DFT results

Q: What does HSE06 give for the (1 1 0) face of orthorhombic LaYNiCu [Amm2, #38] (8.5 Å slab)?
A: The E_vac − EF is 2.51 eV.

Task: estimate the r2SCAN+SOC result for the (112̄0) face of rhombohedral BaLa₃ [R3̄m, #166] (11.2 Å slab).
Answer: E_vac − EF 2.53 eV

Q: What does HSE06 give for the (1 1 0) face of tetragonal ScV₂ [I4/mmm, #139] (9.0 Å slab)?
A: The E_vac − EF is 3.99 eV.

Task: estimate the r²SCAN result for the (101̄0) face of hexagonal Mg₃Y₃Rh₂Zn [P6̄2m, #189] (6.4 Å slab).
Answer: E_vac − EF 3.16 eV

Task: estimate the HSE06 result for a neutral cobalt-site vacancy in a sheet of CoPtSe₄ (36-site supercell).
Answer: E_vac − EF 5.92 eV

Task: estimate the HISS result for the (112̄0) face of rhombohedral Ba₂CaAu [R3m, #160] (6.7 Å slab).
Answer: E_vac − EF 2.47 eV

Q: What does r2SCAN+D3(BJ)-ATM+SOC give for the (110) surface of TiV2Ir [F-43m] (6.4 Å film)?
A: The E_vac − EF is 4.56 eV.

Q: What does mBEEF give for the (1 1 0) face of tetragonal NiCu₃ [P4/mmm, #123] (3.5 Å slab)?
A: The E_vac − EF is 4.79 eV.